Computed values

MACE-MPA-0 (machine-learned potential) predicts that B1 Hg2 Li1 Se4 (I-4) has a bulk modulus K of 44 GPa.

DFT (LDA) gives Mn1 Si4 (Im-3m) (constrained to the MnGe4 lattice) a density of states within about 0.2 eV of the Fermi energy of 0.624 states/eV per atom, a spin polarization near E_F of 14.97 % and a maximum spin magnetic moment on a single atom of 2.301 μB.